Simulation summary

With harmonic transition-state theory on r2SCAN+rVV10//rev-vdW-DF2, we obtain for Al(iPr-amd)(CH3)* → Al(CH3)* + iPr-amd* on Al-terminated Ni2Al3(10-11) (iPr-amd: N,N'-diisopropylacetamidinate) (remark: the same calculation in rev-vdW-DF2 missed its lab check on barriers; DFT didn't follow the whole path) a log10 k_fwd (s⁻¹) at 200 °C of -2.8, a log10 k_fwd (s⁻¹) at 300 °C of 0.0, a log10 k_fwd (s⁻¹) at 400 °C of 1.9 and a log10 of the reverse reaction rate per site in s⁻¹ at unit coverages and 300 °C of -2.8.
Calculations on the surface dissociation step CH3CNHCH3* + * → CH3CNHCH2* + H* on Co/Si-terminated CoSi2(110) with harmonic transition-state theory on optB88-vdW//rev-vdW-DF2 (remark: the same calculation in rev-vdW-DF2 missed its lab check on barriers) yield a log10 k_fwd (s⁻¹) at 200 °C of 4.5, a log10 k_fwd (s⁻¹) at 300 °C of 5.9, a log10 k_fwd (s⁻¹) at 400 °C of 7.0 and a log10 of the reverse reaction rate per site in s⁻¹ at unit coverages and 300 °C of 5.7.
With harmonic transition-state theory on optB88-vdW//rev-vdW-DF2, we obtain for the reaction Ru(hfac)2(CO)2* → Ru(hfac)(CO)2* + hfac* on Ru(0001) precovered with 3.8 CO per nm² (1.59 nm² cell, hfac: hexafluoroacetylacetonate) (remark: the same calculation in rev-vdW-DF2 missed its lab check on clean surfaces' barriers; a lower path may have been missed; DFT didn't follow the whole path; an earlier saddle may be higher; may be too fast, as any rise to the separated fragments isn't counted) a log10 k_fwd (s⁻¹) at 200 °C of 8.1, a log10 k_fwd (s⁻¹) at 300 °C of 9.2, a log10 k_fwd (s⁻¹) at 400 °C of 9.9 and a log10(s_r) at 300 °C, with s_r the reactive sticking coefficient without blocking by the layer of 0.0.
Calculations on Al(N(CH3)2)3F* → Al(N(CH3)2)2F* + N(CH3)2* on the Al-terminated D0₂₃ ZrAl3(110) surface with harmonic transition-state theory on rev-vdW-DF2 (remark: this method missed its lab check on barriers) yield a log10 k_fwd (s⁻¹) at 200 °C of 9.8, a log10 k_fwd (s⁻¹) at 300 °C of 10.4, a log10 k_fwd (s⁻¹) at 400 °C of 10.8 and a log10 of the reverse reaction rate per site in s⁻¹ at unit coverages and 300 °C of -1.6.
With harmonic transition-state theory on rev-vdW-DF2, we obtain for the reaction Ni(iPr-amd)2* → Ni(CH3CH(CH3)NC(CH3)NC(CH3)CH3)(iPr-amd)* + H* on Al/Ni-terminated NiAl(110) precovered with 21.9 Ni per nm² (1.64 nm² cell, iPr-amd: N,N'-diisopropylacetamidinate) (remark: this method missed its lab check on clean surfaces' barriers; the program warned about an electronic state; may be too fast, as any rise to the separated fragments isn't counted) a log10 k_fwd (s⁻¹) at 200 °C of 2.1, a log10 k_fwd (s⁻¹) at 300 °C of 4.0 and a log10 k_fwd (s⁻¹) at 400 °C of 5.3.
With harmonic transition-state theory on RPBE//rev-vdW-DF2, we obtain for the reaction H2O2* → 2 OH* on Ir(111) precovered with 2.5 Me-amd per nm² (1.61 nm² cell, Me-amd: N,N'-dimethylacetamidinate) a log10 k_fwd (s⁻¹) at 200 °C of 8.4, a log10 k_fwd (s⁻¹) at 300 °C of 9.0, a log10 k_fwd (s⁻¹) at 400 °C of 9.5 and a log10 of the reverse reaction rate per site in s⁻¹ at unit coverages and 300 °C of -8.1.
Calculations on splitting of chemisorbed CH3O into adsorbed HCHO and a hydrogen adatom on Si-terminated Mo5Si3(110) with harmonic transition-state theory on rev-vdW-DF2 (remark: this method missed its lab check on barriers) yield a log10 k_fwd (s⁻¹) at 200 °C of -1.6, a log10 k_fwd (s⁻¹) at 300 °C of 0.9, a log10 k_fwd (s⁻¹) at 400 °C of 2.7 and a log10 of the reverse reaction rate per site in s⁻¹ at unit coverages and 300 °C of 0.9.
With harmonic transition-state theory on optB88-vdW//rev-vdW-DF2, we obtain for the reaction Rh(EtCp)(CO)2* + O* → Rh(cyclo[C(CHCH3)CHCHCHCH])(CO)2* + OH* on Rh(111) precovered with 7.6 O per nm² (simulation cell of 1.57 nm² in the surface plane) (remark: the same calculation in rev-vdW-DF2 missed its lab check on clean surfaces' barriers; the layer rearranges into a higher form than its reference, and a lower one may exist; the layer has a lower arrangement that the search missed; the search may have missed a lower arrangement of the layer; may be too fast, as any rise to the separated fragments isn't counted) a log10 of the site-normalized forward rate constant in s⁻¹ at unit coverages, 200 °C of 6.7, a log10 of the site-normalized forward rate constant in s⁻¹ at unit coverages, 300 °C of 7.7 and a log10 of the site-normalized forward rate constant in s⁻¹ at unit coverages, 400 °C of 8.5.
With harmonic transition-state theory on optB88-vdW//rev-vdW-DF2, we obtain for N(CH3)2(ads) → CH3NCH2(ads) + H(ads) on Al/Cu-terminated η2-CuAl(001) in the b < c < a axis setting (remark: the same calculation in rev-vdW-DF2 missed its lab check on barriers; the barrier may be too low, as DFT didn't follow the whole path) a log10 k_fwd (s⁻¹) at 200 °C of 5.7, a log10 k_fwd (s⁻¹) at 300 °C of 7.0, a log10 k_fwd (s⁻¹) at 400 °C of 7.9 and a log10 of the reverse reaction rate per site in s⁻¹ at unit coverages and 300 °C of 6.3.
Calculations on the surface reaction CH3N(CH)CH2CH(CH3)O(ads) + O(ads) → CH3N(C)CH2CH(CH3)O(ads) + OH(ads) on Ni(111) with harmonic transition-state theory on rev-vdW-DF2 (remark: this method missed its lab check on barriers; only an estimate, as no saddle converged) yield a log10 of the site-normalized forward rate constant in s⁻¹ at unit coverages, 200 °C of 7.8, a log10 of the site-normalized forward rate constant in s⁻¹ at unit coverages, 300 °C of 8.8, a log10 of the site-normalized forward rate constant in s⁻¹ at unit coverages, 400 °C of 9.6 and a log10 of the reverse reaction rate per site in s⁻¹ at unit coverages and 300 °C of 3.9.
With harmonic transition-state theory on rev-vdW-DF2, we obtain for the reaction MoO2(acac)2* → MoO2(acac)* + acac* on Mo(110) precovered with 4.6 NH per nm² (1.75 nm² cell, acac: acetylacetonate) (remark: this method missed its lab check on clean surfaces' barriers; only an estimate, as no saddle converged; may be too fast, as any rise to the separated fragments isn't counted) a log10 k_fwd (s⁻¹) at 200 °C of -3.6, a log10 k_fwd (s⁻¹) at 300 °C of -0.5, a log10 k_fwd (s⁻¹) at 400 °C of 1.7 and a log10(s_r) at 300 °C, with s_r the reactive sticking coefficient without blocking by the layer of 0.0.
Calculations on the reaction NiCp(NO)* → Ni(Cp)* + NO* on Ni/Si-terminated NiSi(111) precovered with 7.8 Ni per nm² (simulation cell of 1.16 nm² in the surface plane) with harmonic transition-state theory on RPBE//rev-vdW-DF2 (remark: may be too fast, as any rise to the separated fragments isn't counted) yield a log10 k_fwd (s⁻¹) at 200 °C of 8.6, a log10 k_fwd (s⁻¹) at 300 °C of 9.3, a log10 k_fwd (s⁻¹) at 400 °C of 9.7 and a base-10 logarithm of the reactive sticking coefficient at 300 °C of 0.0.
With harmonic transition-state theory on RPBE//rev-vdW-DF2, we obtain for the reaction Si2H6* + Cl* → SiH3SiH2* + HCl* on Si-terminated PtSi(011) (axes b < a < c) precovered with 6.3 Cl per nm² (simulation cell of 1.58 nm² in the surface plane) (remark: the layer rearranges into a higher form than its reference, and a lower one may exist; the barrier may be too high, as the path starts above the reactants' lowest state; the surface itself rearranges) a log10 of the site-normalized forward rate constant in s⁻¹ at unit coverages, 200 °C of -10.6, a log10 of the site-normalized forward rate constant in s⁻¹ at unit coverages, 300 °C of -6.7 and a log10 of the site-normalized forward rate constant in s⁻¹ at unit coverages, 400 °C of -3.9.
With harmonic transition-state theory on r2SCAN+rVV10//rev-vdW-DF2, we obtain for SiI3OCH(CH3)2* → CH3CH(CH3)O* + SiI3* on the Si-terminated C49-TiSi2(021) surface (a < c < b) (remark: the same calculation in rev-vdW-DF2 missed its lab check on barriers; only an estimate, as no saddle converged; further bonds break past the saddle) a log10 k_fwd (s⁻¹) at 200 °C of 9.1, a log10 k_fwd (s⁻¹) at 300 °C of 9.5, a log10 k_fwd (s⁻¹) at 400 °C of 9.8 and a base-10 logarithm of the reactive sticking coefficient at 300 °C of -2.8.
Calculations on the elementary step SiH3CH3(ads) → SiH2CH3(ads) + H(ads) on CsCl-structured RuSi(110) terminated by both Ru and Si, at PF3 precoverage of 3.1 nm⁻² (simulation cell of 0.97 nm² in the surface plane) with harmonic transition-state theory on rev-vdW-DF2 (remark: this method missed its lab check on clean surfaces' barriers; it may split as it lands) yield a log10 k_fwd (s⁻¹) at 200 °C of 10.7, a log10 k_fwd (s⁻¹) at 300 °C of 11.2 and a log10 k_fwd (s⁻¹) at 400 °C of 11.5.
With harmonic transition-state theory on RPBE//rev-vdW-DF2, we obtain for CH3CHCH2* ⟶ CH2CHCH2* + H* on a 5.1 nm⁻² Cl-precovered, Si-terminated IrSi(011) surface (b < a < c) (simulation cell of 1.57 nm² in the surface plane) (remark: the layer rearranges into a higher form than its reference, and a lower one may exist; the reactant is unbound in this method, so this means little) a log10 k_fwd (s⁻¹) at 200 °C of 8.7, a log10 k_fwd (s⁻¹) at 300 °C of 9.5 and a log10 k_fwd (s⁻¹) at 400 °C of 10.0.
Calculations on the reaction Hf(N(CH3)2)Cp(NH)* → Hf(N(CH3)2)CpN* + H* on Hf/N-terminated HfN(100) with harmonic transition-state theory on rev-vdW-DF2 (remark: this method missed its lab check on barriers; the barrier may be too low, as DFT didn't follow the whole path) yield a log10 k_fwd (s⁻¹) at 200 °C of -2.7, a log10 k_fwd (s⁻¹) at 300 °C of 0.0, a log10 k_fwd (s⁻¹) at 400 °C of 2.0 and a log10 of the reverse reaction rate per site in s⁻¹ at unit coverages and 300 °C of 2.3.
Calculations on the reaction Hf(N(CH3)2)(Cp)* → Hf(N(CH3)2)* + (Cp)* on Si-terminated HfSi(210) (axes b < c < a) with harmonic transition-state theory on r2SCAN+rVV10//rev-vdW-DF2 (remark: the same calculation in rev-vdW-DF2 missed its lab check on barriers; the saddle has no imaginary mode on a rigid slab; a much lower path may exist) yield a log10 k_fwd (s⁻¹) at 200 °C of -13.1, a log10 k_fwd (s⁻¹) at 300 °C of -8.6, a log10 k_fwd (s⁻¹) at 400 °C of -5.4 and a log10 of the reverse reaction rate per site in s⁻¹ at unit coverages and 300 °C of 6.1.
Calculations on the reaction Cu(hfac)(cod)* + H* → Cu(cod)* + Hhfac* on Al/Cu-terminated θ-CuAl2(101) (Hhfac: hexafluoroacetylacetone (enol), cod: 1,5-cyclooctadiene, hfac: hexafluoroacetylacetonate) with harmonic transition-state theory on rev-vdW-DF2 (remark: this method missed its lab check on barriers; the saddle is only one stage's, and another may be higher; a lower path, on which other bonds change too, may exist; a much lower path may exist; DFT didn't follow the whole path) yield a log10 of the site-normalized forward rate constant in s⁻¹ at unit coverages, 200 °C of -11.2, a log10 of the site-normalized forward rate constant in s⁻¹ at unit coverages, 300 °C of -7.0, a log10 of the site-normalized forward rate constant in s⁻¹ at unit coverages, 400 °C of -4.1 and a log10 of the reverse reaction rate per site in s⁻¹ at unit coverages and 300 °C of -6.1.
Calculations on SiHCl3* dissociation into SiHCl2* and Cl* on Si-terminated NbSi2(10-12) with 6.5 preadsorbed Br atoms per nm² (simulation cell of 1.53 nm² in the surface plane) with harmonic transition-state theory on r2SCAN+rVV10//rev-vdW-DF2 (remark: the same calculation in rev-vdW-DF2 missed its lab check on clean surfaces' barriers; the surface itself rearranges; the layer rearranges into a higher form than its reference, and a lower one may exist) yield a log10 k_fwd (s⁻¹) at 200 °C of -20.3, a log10 k_fwd (s⁻¹) at 300 °C of -14.7, a log10 k_fwd (s⁻¹) at 400 °C of -10.8, a log10 of the reverse reaction rate per site in s⁻¹ at unit coverages and 300 °C of -5.9 and a log10(s_r) at 300 °C, with s_r the reactive sticking coefficient without blocking by the layer of -27.8.
With harmonic transition-state theory on rev-vdW-DF2, we obtain for the surface reaction Mo(NH3)I3(ads) → MoI3(ads) + NH3(ads) on Mo/N-terminated β-Mo2N(001) (remark: this method missed its lab check on barriers; close to its periodic image, so may depend on the cell's size; no saddle, as the path falls straight to the products; further bonds break past the saddle) a log10 k_fwd (s⁻¹) at 200 °C of 11.3, a log10 k_fwd (s⁻¹) at 300 °C of 11.6 and a log10 k_fwd (s⁻¹) at 400 °C of 11.8.
Calculations on the reaction CHNC* → CH* + CN* on Sc/Si-terminated ScSi(010) (axes c < a < b) with harmonic transition-state theory on RPBE//rev-vdW-DF2 yield a log10 k_fwd (s⁻¹) at 200 °C of 4.4, a log10 k_fwd (s⁻¹) at 300 °C of 5.9, a log10 k_fwd (s⁻¹) at 400 °C of 7.0 and a log10 of the reverse reaction rate per site in s⁻¹ at unit coverages and 300 °C of -5.4.
Calculations on the Langmuir–Hinshelwood step WOCl4* + Si* → WOCl3* + SiCl* on Si-precovered (14.5 Si per nm²), Si-terminated tetragonal WSi2(112) (simulation cell of 1.24 nm² in the surface plane) with harmonic transition-state theory on RPBE//rev-vdW-DF2 (remark: the surface itself rearranges; the layer rearranges into a lower form than its reference; the search may have missed a lower arrangement of the layer; only an estimate, as no saddle converged) yield a log10 of the site-normalized forward rate constant in s⁻¹ at unit coverages, 200 °C of 6.3, a log10 of the site-normalized forward rate constant in s⁻¹ at unit coverages, 300 °C of 7.6, a log10 of the site-normalized forward rate constant in s⁻¹ at unit coverages, 400 °C of 8.5 and a log10 of the reverse reaction rate per site in s⁻¹ at unit coverages and 300 °C of -4.9.
Calculations on the reaction TaF5* → TaF4* + F* on Al-terminated Al3Ta(110) precovered with 2.9 I per nm² (1.4 nm² cell) with harmonic transition-state theory on RPBE//rev-vdW-DF2 (remark: an adsorbed state may be short-lived) yield a log10 k_fwd (s⁻¹) at 200 °C of 12.3, a log10 k_fwd (s⁻¹) at 300 °C of 12.4 and a log10 k_fwd (s⁻¹) at 400 °C of 12.4.